Simulation summary

Q: What does r2SCAN give for NbGa2 (I41/amd)?
A: The EFG tensor eigenvalue Vzz for Nb is 1.35 ×10²¹ V/m², the asymmetry parameter of the electric field gradient at Nb is 0.86, the magnitude of the Nb quadrupole coupling constant is 10.4 MHz and the highest Nb NQR frequency is 1.63 MHz.

Q: What does r2SCAN give for Al4 Ge1 Rh1 (#141)?
A: The Rh 4d electron count per atom (filled states) is 8.6, the centre of gravity of the occupied Rh 4d states with respect to the Fermi energy is -3.38 eV, the Al 3p electron count per atom (filled states) is 1.9, the centre of gravity of the occupied Al 3p states with respect to the Fermi energy is -3.93 eV, the Ge 4s electron count per atom (filled states) is 1.3 and the centre of gravity of the occupied Ge 4s states with respect to the Fermi energy is -9.09 eV.